{"compound": "α-cristobalite SiO2(101) with 4.9 single Si-OH groups per nm²", "system": "etch step (*O)3Si(OH) + H2O(g) + H2O(g) → (*O)2Si(OH)2 + *OH + H2O(g) (H2O breaking the Si-O back bond, with a second H2O as the proton's relay), 1.63 nm² cell", "method": "r2SCAN+rVV10", "remark": "not checked against measurements", "E_ads of both molecules together before reaction (negative if bound) [eV]": -1.55, "energy change of reaction, separated reactants to products after desorption [eV]": 0.30, "energy of reaction at the most favorable site found, from isolated reactants to desorbed products [eV]": -0.16, "ΔE from separated reactants to adsorbed products, prior to desorption [eV]": -0.10}
{"compound": "(0001) surface of β-Si3N4 terminated by F (6.0 nm⁻²) and NH (6.0 nm⁻²)", "system": "etch step (*N)2(*NH)SiF + HF(g) + HF(g) → (*N)2SiF2···*NH2 + HF(g) (HF adding across the Si-N back bond (to *NH), with a second HF as the proton's relay), 1.50 nm² cell", "method": "RPBE//r2SCAN+rVV10", "remark": "not checked against measurements", "energy of co-adsorption of both molecules prior to reaction (exothermic negative) [eV]": -0.21, "ΣE(isolated products) − ΣE(isolated reactants) [eV]": 0.78, "reaction energy before product desorption (relative to isolated reactants) [eV]": 0.73, "desorption energy of the gas-phase product [eV]": 0.05}
{"compound": "(111) surface of silicon with one H atop every top-layer Si atom", "system": "etch step (*Si)2SiF2 + HF(g) + NH3(g) → (*Si)SiF3 + *SiH + NH3(g) (HF breaking the Si-Si back bond, with NH3 as the proton's relay; once the site has reacted with 1 HF), 1.15 nm² cell", "method": "ωB97M-V//r2SCAN+rVV10", "remark": "not checked against measurements", "E_ads of both molecules together before reaction (negative if bound) [eV]": -0.88, "energy change of reaction, separated reactants to products after desorption [eV]": -1.29, "ΔE from separated reactants to adsorbed products, prior to desorption [eV]": -1.55, "product desorption energy [eV]": 0.25}
{"compound": "Ge(100)-(2×1):H with one H per dimer atom", "system": "etch step (*Ge)2(*GeH)GeH + H2O(g) + NH3(g) → (*Ge)2(*GeH)Ge(OH) + H2(g) + NH3(g) (H2O replacing H, with NH3 as the proton's relay), 1.28 nm² cell", "method": "HSE06-D3(BJ)//r2SCAN+rVV10", "remark": "not checked against measurements", "energy of co-adsorption of both molecules prior to reaction (exothermic negative) [eV]": -0.68, "ΣE(isolated products) − ΣE(isolated reactants) [eV]": 0.12, "reaction energy before product desorption (relative to isolated reactants) [eV]": -0.35, "desorption energy E_des of both gas-phase products [eV]": 0.48}
{"compound": "Si0.5Ge0.5(100), with OH on each dimer's Si and H on its Ge, on alternate sides of the row", "system": "etch step (*Ge)2(*GeH)Si(OH) + HF(g) + HF(g) → (*Ge)2(*GeH)SiF + HF(g) + H2O(g) (HF replacing OH, with a second HF as the proton's relay), at the Si that starts bonded to O at 1.66, Ge at 2.39, Ge at 2.39 and Ge at 2.46 Å, whose 1.66 Å bond breaks, 1.22 nm² cell", "method": "RPBE//r2SCAN+rVV10", "remark": "not checked against measurements; one random arrangement of the alloy", "energy of co-adsorption of both molecules prior to reaction (exothermic negative) [eV]": -0.71, "ΣE(isolated products) − ΣE(isolated reactants) [eV]": -0.43, "reaction energy before product desorption (relative to isolated reactants) [eV]": -0.59, "desorption energy E_des of both gas-phase products [eV]": 0.15}